[DFT (r2SCAN)] (100) Ag4Cu3 surface (space group I4mm), 4.2 Å thick film: DOS near EF (about ±0.2 eV) = 0.275 states/eV per atom
[hybrid DFT (HSE06)] Hf2Zn3, slab cut parallel to the (001) plane, with a thickness of about 8 Å: DOS near EF (about ±0.2 eV) = 0.766 states/eV per atom